Computed values

Crystal; Space group; System; Functional; Largest Sr–ligand distance in the first coordination shell [Å]; Dilatation ΔV/V [%]
KSrI3; Cmcm; at 2 GPa; r2SCAN meta-GGA; 3.232; -9.811